Compound & Symmetry & Case & Method & Remark & Result \\
\hline
Al/Ni-terminated NiAl(110) with adsorbed CH₃C(CH)CH & - & - & rev-vdW-DF2 & this method missed its lab check & formation energy (against CH4(g) and H2(g)) 4.13 eV \\
gas-phase dissociation SiMe(OH)2⁻ → SiMe(OH) + OH⁻ & - & - & ωB97M-V//ωB97X-D3(BJ) & not checked against measurements & dissociation energy at 0 K 3.20 eV \\
amorphous In-Ga-Zn oxide (In:Ga:Zn = 1:1:4) & - & O atom (bonded to 1 Ga and 2 Zn at 1.82 to 1.92 Å), defect-free, quenched sample 4 & HSE06 on r²SCAN geometries & such values missed their lab check; a learned potential made the glass & quadrupole coupling C_Q of ¹⁷O 5.45 MHz \\
aqueous conversion of [Al(C2H5O7P2)(OH)(H2O)3]⁻ (octahedral, singlet, ligand bound by 2 phosphoryl O, protonated at alcohol O and phosphoryl O) to [Al(C2H6O7P2)(OH)2(H2O)2]⁻ (octahedral, singlet, ligand bound by 2 phosphoryl O, protonated at alcohol O and phosphoryl O ×2) & - & balanced by liquid water; ligand, in any protonation state: 1-hydroxyethane-1,1-diphosphonate & ωB97M-V/SMD//B3LYP-D4 with no outer waters & not checked against measurements & standard Gibbs energy change at 25 °C 2.8 kJ/mol \\
a-HfO₂ with a surface OH coverage of 6.7 per nm² & - & (cyclopentadienyl)tris(dimethylamido)hafnium adsorbed on a full inhibitor layer of aniline (bound by aniline + OH* → C6H6N* + H2O; 4.2 per nm²), 1.19 nm² surface unit cell & optB88-vdW//r²SCAN+rVV10 & not checked against measurements; one patch of a glass that a learned potential made & molecular adsorption energy (negative if bound) -0.96 eV \\
gas-phase reaction TaI5 + H2O → TaI4(OH) + HI & - & - & PBE0-D3(BJ) & not checked against measurements; the barrier from the reactants' complex may be much higher & activation enthalpy at 298 K (one step, from separated reactants) 14.1 kJ/mol; activation entropy at 298 K and 1 bar (one step, from separated reactants) -144 J/(mol K) \\
neutral Sc atom interacting with a neutral Ba atom in vacuum & - & interaction energy as a fraction of the bare internuclear repulsion, lowest state identified & scalar-relativistic r²SCAN & not checked against measurements & screening function (0.6 Å apart) 0.0378; screening function (0.7 Å apart) 0.0262; screening function (0.8 Å apart) 0.0191; screening function (0.9 Å apart) 0.0143; screening function (1 Å apart) 0.0107; screening function (1.1 Å apart) 0.00787 \\
gaseous GeCpCl3 & - & name: trichloro(cyclopentadienyl)germane & ωB97M-V//ωB97X-D3(BJ) & - & change in the cation's energy on relaxing from the neutral's geometry -0.34 eV; change in the anion's energy on relaxing from the neutral's geometry -1.21 eV \\
the gas-phase dissociative electron attachment e⁻ + CMe2 → CMe⁻ + CH3 & - & - & PBE0-D3(BJ)//ωB97X-D3(BJ) & not checked against measurements; a ground state's spin is unsure & thermochemical threshold energy at 0 K 2.92 eV \\
the gas-phase dissociative electron attachment e⁻ + PH(OMe) → P(OMe)⁻ + H & - & - & PBE0-D3(BJ)//ωB97X-D3(BJ) & not checked against measurements & thermochemical threshold energy at 0 K 2.41 eV \\
bare W(110) versus amorphous Si₃N₄ with 4.3 NH₂ and 4.3 NH per nm² & - & initial uptake of MoF6 after the inhibitor 3-hexyne (100 Pa; a layer with a one-molecule gap in each cell wherever it stays), P_prec = 10 Pa & transition-state theory on optB88-vdW//r²SCAN+rVV10 (no better than guessing on published processes) & r2SCAN+rVV10 missed its lab check on sticking probabilities; first steps on ideal surfaces, not a film's selectivity; one patch of a glass that a learned potential made; the slab has a lower form; this approach missed its lab check on selectivity; uptake on W(110) may be too high & log10 of the uptake rate on W(110) over that on Si3N4 (250 °C) 0.5; log10 of the uptake rate on W(110) over that on Si3N4 (400 °C) 1.8 \\
reaction of adsorbed hfac with adsorbed N₂H₄ to give adsorbed Hhfac and adsorbed NH₂NH on Rh(211) & - & Hhfac: hexafluoroacetylacetone (enol), hfac: hexafluoroacetylacetonate & r²SCAN+rVV10//rev-vdW-DF2 & not checked against measurements; the slab's lower magnetic state isn't used & reaction energy (each species adsorbed separately) -0.20 eV \\
SiCl₂Br₂⁻(g) → SiCl₂Br(g) + Br⁻(g) & - & - & ωB97M-V//ωB97X-D3(BJ) & not checked against measurements & dissociation energy at 0 K 1.69 eV \\
process MnS₂(g) + e⁻ → MnS(g) + S⁺(g) + 2e⁻ & - & - & PBE0-D3(BJ)//ωB97X-D3(BJ) & not checked against measurements & thermochemical threshold energy at 0 K 13.33 eV \\
the gas-phase ion-pair formation e⁻ + TiF2(OH)2 → TiF(OH)2⁺ + F⁻ + e⁻ & - & - & PBE0-D3(BJ)//ωB97X-D3(BJ) & not checked against measurements & thermochemical threshold energy at 0 K 10.36 eV \\
4H-SiC & P63mc & F on C's site, on the quasi-cubic site of C, net spin 1 μB at charge 0 and 0 μB at charge -1, in a metastable form at charge -1 & HISS & such values missed their lab check & vertical photoionization energy (electron release from charge -1) 0.76 eV; vertical emission energy if radiative (hole capture at charge -1) 2.92 eV \\
aqueous cleavage of the In-O bond of In(OH)2(H2O)-OGa(OH)2(H2O) (a cluster model of an oxide of In, Ga, Zn or Sn, such as IGZO or ITO) by HF & - & 3 additional explicit water molecules, 1 M etchant, pathway in which the metal first binds the incoming group & ωB97M-V/SMD//B3LYP-D4 & this method missed its lab check; the change with temperature is unreliable; the metal has fewer neighbors than in many solids, so may react far more easily than its film; the metal may hold too few waters; ωB97M-V's barriers on metals are below measured ones; forms with a further bridge, which can be much lower, were left out & Gibbs energy barrier at 80 °C (largest rise from the reactants or any minimum reached first) 43.0 kJ/mol; log10 of the Eyring rate per bond in s⁻¹ (80 °C, 1 mol/L of etchant) 6.5 \\
SiH₃OC(CF₃)(CHC(CF₃)(O)) on the (211) surface of iridium & - & - & rev-vdW-DF2 & this method missed its lab check; some starts fell apart, so it may be short-lived & adsorption energy (negative if bound) -2.66 eV; formation energy (against H2O(g), CH4(g), SiH4(g), HF(g) and H2(g)) 6.86 eV \\
the reaction CH2* → CH* + H* on Si-terminated TaSi2(10-12) & - & - & r²SCAN+rVV10//rev-vdW-DF2 & not checked against measurements; the surface itself rearranges & reaction energy (each species adsorbed separately) -0.25 eV \\
amorphous In-Ga oxide (In:Ga = 1:2) & - & O atom (bonded to 3 Ga; 2.55 Å from the defect) at an O vacancy (charge +2; the missing O was bonded to 2 In and 2 Ga; nearest metals In at 2.1 Å, Ga at 2.4 Å, Ga at 2.5 Å, In at 2.5 Å and Ga at 3.6 Å) & r²SCAN & not checked against measurements; a learned potential made the glass; without the cell's charged background, about 0.2 eV higher per unit of positive charge; with the core hole its sign may differ & initial-state O 1s binding-energy shift (relative to its element's mean in the defect-free film) 0.33 eV; initial-state O 1s binding-energy shift (relative to the same atom without the defect) 0.35 eV \\
amorphous InGaZnO4 & - & Ga atom (bonded to 4 O; 3.74 Å from the defect) at an O vacancy holding one H (charge -1; as H on metal; the missing O was bonded to 1 In and 3 Zn; nearest metals In at 1.4 Å, Zn at 2.2 Å, Zn at 2.4 Å, Zn at 3.0 Å and In at 3.2 Å) & r²SCAN & such values missed their lab check; a learned potential made the glass; metals trap two of the electrons, and in HSE06 such forms are almost never as stable as charge +1; includes a lasting rearrangement of the glass & quadrupole coupling C_Q of ⁷¹Ga -21.5 MHz; field-gradient asymmetry η 0.59 \\
a shorted capacitor of polar (Pca21) Hf0.5Zr0.5O2 (001) between W(110) electrodes & - & 8 cation planes thick, ordered alloy, bcc W strained to fit the film, abrupt single-domain model, polarization counted from cubic fluorite, with 1/6 O removed for each outermost cation at its top interface, polarized toward the top interface & r²SCAN+rVV10 & not checked against measurements & out-of-plane polarization in the film's middle as a share of the bulk's 105 % \\
amorphous In-Zn oxide (In:Zn = 1:5) & - & O atom (bonded to 1 In and 3 Zn at 1.90 to 2.12 Å), defect-free, quenched sample 2 & LAK on r²SCAN geometries & such values missed their lab check; a learned potential made the glass; the sign means little, as η is near 1 & quadrupole coupling C_Q of ¹⁷O -2.37 MHz \\
reactant complex of the gas-phase reaction HfCp2Cl2 + SiH(OSiH3)3 → HfHCp2Cl + SiCl(OSiH3)3 & - & singlet; second reactant: a molecular model of a hydride; surface modeled: silica & ωB97M-V//ωB97X-D3(BJ) & not checked against measurements & enthalpy at 298 K relative to the separated reactants -29.8 kJ/mol \\
amorphous Si₃N₄ with surface densities of 4.3 NH₂ and 4.3 NH per nm² & - & GeH4 adsorbed, 1.16 nm² surface unit cell & transition-state theory on HSE06-D3(BJ)//r²SCAN+rVV10 & not checked against measurements; one patch of a glass that a learned potential made; the slab has a lower form & Arrhenius activation energy of molecular desorption (250 °C) 0.34 eV; log10 of the rate constant of molecular desorption in s⁻¹ (150 °C) 10.4; log10 of the rate constant of molecular desorption in s⁻¹ (250 °C) 11.3; log10 of the rate constant of molecular desorption in s⁻¹ (350 °C) 11.8; log10 of the rate constant of molecular desorption in s⁻¹ (450 °C) 12.1 \\
B at the Σ9 symmetric tilt GB in bcc W with boundary plane (114) and tilt axis [11̄0] & - & interstitial impurity, 1.17 impurity atoms per nm² & LAK + Landauer transport & the same calculation in r2SCAN missed its lab check on pure metals' clean boundaries; may not be converged & specific resistance added to the clean boundary's -0.050 fΩ m²; specific resistance 1.49 fΩ m²; mean electron reflection probability 53.4 %; Landauer conductance per area 0.3573 ×10¹⁵ S/m² \\
CoSi₂(111) without adsorbates, its outer trilayer consisting of one Co plane between two Si planes & - & surface Si atom (bonded to 3 Co and 2 Si, and to Cl and Ti of the adsorbate; 0.1 Å below the adsorbate-free surface's top heavy atom) beside reacted TiCl4 (split into Cl3Ti (on Co and Si) and Cl (on Co and Si)), areal coverage of 0.91 per square nanometer & r²SCAN ΔSCF on r²SCAN+rVV10 geometries & its lab check passed, but had no case like this; other products may be lower & core-level Si 2p3/2 binding energy (from the Fermi level, calibrated to one measured line) 99.57 eV; core-level Si 2p3/2 binding-energy shift (relative to the substrate's own line) 0.18 eV; initial-state part of the Si 2p3/2 shift (relative to the substrate's own line) 0.18 eV; final-state (screening) part of the Si 2p3/2 shift (relative to the substrate's own line) 0.00 eV \\
Si2N2O & Cmc21 & O on N's site next to interstitial H, charge +1, spin 1/2, about C1 symmetry, nucleus: Si with 1 O at 1.62 Å and 3 N at 1.72 to 1.73 Å, 2.85 Å from the atom with the most spin & HSE06 & this charge is never the stable one; the isotropic part lacks core polarization & principal ²⁹Si hyperfine value (smallest in size) -0.61 MHz; principal ²⁹Si hyperfine value (middle in size) -0.66 MHz; principal ²⁹Si hyperfine value (largest in size) -2.26 MHz \\
the aqueous oxidation of the Si-H bond of SiF3-H by H2O2 & - & 3 further explicit waters, etchant at 1 mol/L, multistep oxidation & ωB97M-V/SMD//B3LYP-D4 & this method missed its lab check; no saddle was found, so a constrained structure stands in for it; in ωB97M-V/SMD it lies below a neighboring minimum, so is no barrier from that side & Gibbs energy of the first transition state relative to the separated reactants (Si-O forms and H transfer, 25 °C) 24.8 kJ/mol \\
Ta & Im3̄m, No. 229 & Sᵢ & r²SCAN & - & relaxation volume (216-site supercell) 19.1 Å³; distance from the defect atom to the nearest Ta atom 2.24 Å; Bader charge of the S defect atom -1.70 e \\
bilayer SnS₂ stacked AbC AcB with one layer rotated in plane by 180° & - & 8 GPa out-of-plane compression, bottom-to-top site notation, anions capitalized & optB86b-vdW & not checked against measurements; sensitive to the choice of valence shells & interlayer spacing between the facing atomic planes 2.305 Å \\
β-MoSi2 & P6222 & interstitial As & r²SCAN with HSE06 band edges + a hydrogenic model with r²SCAN's band mass & an unsure finite-size correction; a lower state may be missing; this method missed its lab check & transition level above valence band (0/-1) 0.00 eV; transition level below conduction band (0/-1) 0.54 eV \\